Computed values

PBEsol gives CoMnCa2Ba2N4 (No. 8) a formation energy of -0.7 eV/atom.